Simulation summary

* antipolar o-Hf0.5Zr0.5O2 (Pbca) with 18.8% Lu cation substitution compensated by 4.69% vacancies on the O sublattice, fully relaxed Hf13Zr13Lu6O61 supercell, one special quasi-random structure: HSE06 on r²SCAN+rVV10 geometries (remark: not checked against measurements; the polar phase is strongly distorted; a more distorted form of the stress-free antipolar phase is lower) energy of the highest filled state with respect to the polar Pca2_1 phase's, with the anions as the alignment reference -0.08 eV, anion-aligned conduction band edge, with the polar Pca21 phase's conduction band edge as zero 0.52 eV
* reaction star-C4* → CCC* + C* on Si-terminated IrSi(011) (axes b < a < c), star-C4: three bare carbon atoms around a fourth: rev-vdW-DF2 length of the breaking C-C bond at the TS 2.21 Å, magnitude of the imaginary frequency at the transition state in the rigid-slab approximation 425 1/cm, net Bader charge on the adsorbate in the activated complex -2.00 e, zero-point energy contribution to the forward activation barrier -0.08 eV